According to scalar-relativistic r2SCAN, a pair of neutral Sr and Pd atoms in vacuum (lowest-energy state found, with respect to the isolated atoms) (remark: not checked against measurements) has a potential energy of interaction with the atoms 2.2 Å apart of -2.411 eV.
According to r2SCAN on r2SCAN+rVV10 geometries, an unsupported monoclinic θ-Al₂O₃(001) film (C2/m, 6 cation layers) (hkl for a 11.8 × 2.9 × 5.6 Å cell, 2×1 in-plane cell, +1 H₂O per face per 34 Å²) (remark: not checked against measurements) has an E − E(bulk R3̄c corundum + free H₂O) at 0 K of 203.2 meV per cation and an energy of the crystal that it was cut from relative to the bulk α (corundum, R-3c) phase of 54.6 meV per cation.
According to B2GP-PLYP-D3(BJ)//ωB97X-D3(BJ), the vapor-phase elimination of atomic F from FeF(CO)₄ to give Fe(CO)₄ (remark: not checked against measurements; a ground state's spin is unsure; spin-contaminated) has an energy required to break the bond at T = 0 K of 3.76 eV.
At the RPBE//rev-vdW-DF2 level, the reaction Al(C2H5)3* → Al(C2H5)2* + C2H5* on Al-terminated θ-CuAl2(001) precovered with 21.9 Cu per nm² (1.46 nm² cell) (remark: the layer has a lower arrangement that the search missed; the surface itself rearranges; counts from the reactant's rearranged layer; the layer is metastable) shows an E_a,app (from the gas-phase reactant) of 0.06 eV and a ΔE_TS relative to the clean surface (gas-phase reference for both) of -0.19 eV.
At the harmonic transition-state theory on optB88-vdW//rev-vdW-DF2 level, the splitting of cyclo[CH₂CH₂CHCHCH] into cyclopentadiene and atomic hydrogen on tungsten (110) (all species adsorbed) (remark: the same calculation in rev-vdW-DF2 missed its lab check on barriers) shows a 200 °C forward rate constant, log10(k/s⁻¹) of 11.7, a 300 °C forward rate constant, log10(k/s⁻¹) of 11.9, a 400 °C forward rate constant, log10(k/s⁻¹) of 12.1 and a lg(k_rev/s⁻¹) at 300 °C, site-normalised, unit coverages of 6.0.
At the r2SCAN+rVV10 level, an S atom (in SH; bonded to H, and to Mg of the surface; accepting an H bond from O) of reacted H2S (split into SH (on Mg) and H (on O)) on bare MgO(100) (coverage 0.71 per nm²) (remark: other products may be lower) shows a bonded S–H distance of 1.34 Å, an adsorbate–surface S–Mg bond length of 2.57 Å, a H-bond distance as acceptor, measured to the H on the donor O of 1.97 Å and a height above the topmost non-hydrogen atom of the adsorbate-free surface of 2.5 Å.
According to r2SCAN with a full core hole, the mean spectrum of 8 random O atoms in a-InGaZnO₄ model prepared by cooling at 270 K/ps (undefected host, quenched structure no. 4, broadening width 1 eV, energies corrected to reproduce the experimental peak in ZnO) (remark: not checked against measurements; a learned potential made the glass) has a peak absorption cross section at the oxygen K edge (1st peak out of 2) of 0.93 Mb and an O K-edge absorption cross section at the 2nd of 2 peaks of 0.74 Mb.
According to r2SCAN, the Ga vacancy at the Ga core of the 90° Shockley partial in GaAs [F-43m] (Burgers vector 1/6⟨112⟩, line along ⟨110⟩, glide plane (111), core structure: glide set, with the double-period reconstruction, one defect per 16.0 Å of line) has a separation between the most favourable binding site and the centre of the dislocation core in charge state +1 of 0.9 Å and an excess Voronoi volume of its most stable site in the clean dislocation core, for charge state +1 of -0.3 %.
At the optB88-vdW//rev-vdW-DF2 level, P2 adsorbed on CsCl-type RuSi(110) with Ru/Si termination (remark: the same calculation in rev-vdW-DF2 missed its lab check) shows a formation energy with PH₃(g) and H₂(g) as reference states of -1.50 eV.
At the RPBE//r2SCAN+rVV10 level, a full inhibitor layer of pinacolborane (bound by HBpin → BC6H12O2* + ½ H2) on clean ruthenium (0001) surface (2.5 molecules per nm² in a 1.57 nm² surface cell) (remark: r2SCAN+rVV10 missed its lab check on layers' densities and losses) shows a mean reaction energy per molecule of 0.89 eV and a ΔE for re-adding the most weakly bound molecule to the layer of 1.31 eV.
According to DD-r2SCAN, the (C_{Si} + F_{O}) complex in alpha-quartz SiO₂ [P3₂21] (lowest-energy configuration for each charge state) (remark: its two charges lie on unlike sites or axes; not checked against measurements) has a (1+/0) donor level above the valence band of 6.67 eV, a pressure coefficient of ε(+1/0) − E_V of 99 meV/GPa and a pressure derivative of the (+1/0) level depth below the conduction-band minimum of 30 meV/GPa.
At the r2SCAN-D4/SMD//B3LYP-D4 level, the aqueous reaction of HF with Si(NH₂)₃–NHSi(NH₂)₃ (a molecular model of silicon nitride) to cleave the Si–N linkage (with 3 extra explicit water molecules and 1 M etchant, via an associative route other than the lowest route identified) (remark: this method missed its lab check; ωB97M-V's Si-N barriers are far below those from measured etch rates) shows a ΔG‡ at 25 °C (maximum rise in G from the reactants or any prior minimum) of 53.5 kJ mol⁻¹.
According to r2SCAN, interstitial O in a non-crystalline In-Ga-Zn mixed oxide (In:Ga:Zn = 1:3:6 by moles of metal) (at a site where it rests at charge 0 as a peroxide ion, with O bonded to Zn at 1.97 Å, In at 2.19 Å, and O bonded to Ga at 1.86 Å, Zn at 2.13 Å, Zn at 2.23 Å) (remark: a learned potential made the glass; not checked against measurements, and a related check on crystals missed; a single hole may be bound too weakly; one site in one model; a lower form of another sort isn't counted) has a (0/1-) acceptor level below the conduction band of 0.80 eV, a (1-/2-) double acceptor level below the conduction band of 1.28 eV, an acceptor ionization energy (0/1-) of 0.65 eV and a (1-/2-) double acceptor level above the valence band of 0.17 eV.
According to detailed balance with unit sticking on r2SCAN+rVV10//rev-vdW-DF2, CF₄ on Ir(211) (remark: the same calculation in rev-vdW-DF2 missed its lab check on binding energies) has a log10(k_des/s⁻¹) at 200 °C of 12.1, a log10(k_des/s⁻¹) at 300 °C of 12.4 and a log10(k_des/s⁻¹) at 400 °C of 12.6.
At the r2SCAN+rVV10 level, a Ru atom (in H2O4Ru; bonded to 4 O, and to 3 Si of the surface) of reacted RuO4 (split into Ru (on Si), 2 × OH (with H from the slab, on Si) and 2 × O (on Si)) on Si(111):H with a single H on every topmost Si atom (0.87 nm⁻² coverage) (remark: other products may be lower) shows a shortest Ru–O bond of 2.19 Å, a maximum bond distance r_max(Ru–O) of 2.22 Å, a shortest adsorbate–surface Ru–Si distance of 2.39 Å, a length of the longest bond from ruthenium to surface silicon of 2.49 Å and a height above the topmost non-hydrogen atom of the adsorbate-free surface of 1.2 Å.
According to r2SCAN, S substituting for Si at the metastable form of the coincidence interface of Si-terminated NiSi2(111) with O-terminated α-quartz SiO2(0001) (substituting on the most open Si site, one solute atom per 0.88 nm², matched at 7:4 surface cells, rotated by 19.1°, SiO2 strained by 2.4% and 2.4%) (remark: not checked against measurements; an idealized interface, with no sites tried inside the SiO2; the partner has distorted; the clean interface may be only metastable; the two sides sheared, so it depends on the coverage) has an E_seg relative to a substitutional site in bulk NiSi₂ (negative if bound) of -1.88 eV.
At the PBEsol level, Au-Al divacancy in AuAl2 [Fm-3m] (remark: the same calculation in r2SCAN missed its lab check on diffusion in compounds) shows an effective energy of formation of the defect at 300 °C, stoichiometric crystal of 3.36 eV.
At the HSE06 level, an O vacancy holding one H in amorphous In-Ga-Zn oxide (In:Ga:Zn = 1:1:2) (mean over 5 sites with 1 In + 1 Ga + 2 Zn around the site) (remark: a learned potential made the glass; not checked against measurements) shows a minimum single-hop migration barrier of H among metal sites, q = +1 of 1.88 eV.
At the HSE06 level, interstitial H in amorphous In-Ga-Zn oxide (In:Ga:Zn = 2:2:1) (mean over samples) (remark: a learned potential made the glass; the activation energy is too high, to judge by measurements) shows a minimax barrier for long-range diffusion starting at the lowest-energy site, charge state +1 of 1.36 eV.
According to r2SCAN+rVV10, the etch step (*N)3Si(NH2) + HF(g) + NH3(g) → (*N)3SiF + NH3(g) + NH3(g) (HF replacing NH2, with NH3 as the proton's relay) on amorphous Si₃N₄ with NH₂ and NH surface densities of 4.3 and 4.3 nm⁻² (initial coordination shell of the reacting Si: 4 N at 1.72, 1.75, 1.77 and 1.77 Å, scissile bond 1.72 Å, supercell area 1.16 nm²) (remark: not checked against measurements; its edge-sharing tetrahedra may be unusually reactive; one patch of a glass that a learned potential made; one site of one small amorphous model; the surface is metastable, as it has a lower form) has a net energy change from isolated reactants to isolated products of -1.06 eV, a reaction energy from separated reactants to adsorbed products of -1.73 eV and a ΔE_des for removal of both gas-phase products of 0.67 eV.
At the r2SCAN level, S substituting for Si at the metastable form of the coincidence interface of Si-terminated NiSi2(111) with N-terminated TiN(111) (Si-site substitutional solute 2.1 Å off the interface plane, 1 solute per 0.88 nm², 7:12 surface-cell ratio, 10.9° in-plane rotation, TiN under -2.8% and -2.8% strain) (remark: not checked against measurements; an idealized interface, with no sites tried inside the TiN; the clean interface may be only metastable) shows an E_seg relative to a substitutional site in bulk NiSi₂ (negative if bound) of -0.76 eV.
At the HSE06 level, copper adatom on a free-standing trigonal-prismatic (2H) MoTe₂ monolayer (remark: the same atoms are lower as another defect; the spin is unsure; may be a broken-symmetry spin state; such sites, shapes and spins missed their lab check) shows a total spin magnetization for charge state -1 of 0.0 μB.
According to r2SCAN on HSE06 geometries, F on C's site next to P on Si's site in 4H-SiC [P63mc] (4H polytype, charge +1, spin 1/2, on the hexagonal site of Si and the quasi-cubic site of C, about C1 symmetry, nucleus: P with 3 C at 1.84 to 1.87 Å, part of the defect, 3.23 Å from the atom with the most spin) (remark: the isotropic part lacks core polarization) has a ³¹P isotropic hyperfine interaction a_iso of 609 MHz and a b(³¹P) (A∥ = a + 2b) of 32.2 MHz.
According to r2SCAN+rVV10//rev-vdW-DF2, MoBr_ad → Mo_ad + Br_ad on MoSi₂(112) (tetragonal, Si termination, preadsorbed O at 12.1 nm⁻²) (cell cross-section 1.24 nm^2) (remark: this method puts whole depositions too far uphill; the surface itself rearranges; the layer rearranges into a higher form than its reference, and a lower one may exist; an adsorbed atom has sunk below the surface; the layer has a lower arrangement that the search missed; may include a further rebuilding of the surface) has a reaction energy relative to isolated adsorbed species, without coadsorbate interactions of -0.06 eV.
According to LDA, polar orthorhombic (space group No. 29) HfO₂ with Zr on 25% of cation sites, the dopants arranged to fill adjacent cation planes normal to c in turn (tetragonal-phase-mediated homogeneous ferroelectric switching, Hf₂₄Zr₈O₆₄ supercell, zero external stress) (remark: not checked against measurements) has a switching barrier E_b of 66.7 meV per formula unit, a total energy change on polarization reversal with the dopant configuration frozen of 0.0 meV per formula unit and a P_s = ΔP/2 along the c axis of 56.7 μC cm⁻².
According to r2SCAN+rVV10, the reaction MoOF4 → MoOF3* + F* at a full inhibitor layer of bis(dimethylamino)dimethylsilane (bound by SiMe2(NMe2)2 → SiC6H17N2* + ½ H2; 2.0 per nm²) on bare Mo(110) (1.54 nm² cell) (remark: not checked against measurements; the inhibitors move aside, over an unknown barrier) has a transition-state level, with the zero of energy at the separated reactants of -3.69 eV, a reaction barrier from the adsorbed state of 0.32 eV and a ΔE, separated reactants → adsorbed products of -4.15 eV.
According to scalar-relativistic Hartree-Fock, a pair of neutral Al and Ca atoms in vacuum (lowest-energy state found, with respect to the isolated atoms) (remark: not checked against measurements) has a potential energy of interaction with the atoms 0.15 Å apart of 9331.6 eV, a potential energy of interaction with the atoms 0.2 Å apart of 5365.8 eV, a potential energy of interaction with the atoms 0.25 Å apart of 3375.5 eV, a potential energy of interaction with the atoms 0.3 Å apart of 2297.3 eV, a potential energy of interaction with the atoms 0.35 Å apart of 1662.4 eV and a potential energy of interaction with the atoms 0.4 Å apart of 1191.7 eV.
At the HSE06 ΔSCF on r2SCAN+rVV10 geometries level, an O atom (bonded to C, and to Zr of the surface) of intact adsorbed acetic acid on clean monoclinic ZrO₂(1̄11) slab (0.75 nm⁻² coverage) (remark: not checked against measurements; at best metastable, as a reacted form is lower) shows an E_B(O 1s) − E_B(O 1s, O bonded to C in AcOH gas) of -1.87 eV.
According to r2SCAN on r2SCAN+rVV10 geometries, a vacuum-separated HfO₂ (011) slab containing 8 cation planes and constructed from the non-centrosymmetric orthorhombic structure (space group Pca2_1) (polar axis: c, adsorbed NH₃: 1 per face, cell area: 37 Å²) (remark: not checked against measurements; includes the effect of the field from its faces' net charge; it may have no barrier to the lower form; rough, as the bare film leaves this phase; only metastable) has an average adsorption energy E_ads per NH₃ molecule, referenced to the clean slab (negative if favourable) of -0.453 eV.
According to r2SCAN-D4//ωB97X-D3(BJ), gaseous AlMe2Cl (name: chlorodimethylaluminium (DMAC)) (remark: this method's mean absolute error is over its lab check's limit) has an IE_v of 9.67 eV.
According to r2SCAN, Au_{Hf} in monoclinic HfZrO₄ [Pc] (ferroelectric orthorhombic phase with alternating (001) planes of Hf and Zr, q = -1) has a QTAIM charge of a single Hf atom 4.8 Å away from the defect centre of 2.66 e.
At the r2SCAN on HSE06 geometries level, Sb_{Zn} in zincite (ZnO) (spin-1/2 defect with charge +2 in a roughly C_3v configuration) (remark: this charge is never the stable one) shows a total oxygen spin population of 0.71 electrons, a total antimony spin population of 0.22 electrons and a total zinc spin population of 0.07 electrons.